Within r2SCAN meta-GGA, La2Cu4AuSi3 in P-4m2 is found to have a field gradient Vzz (Au) of 26.1 ×10²¹ V/m² and a field gradient's asymmetry (Au) of 0.00.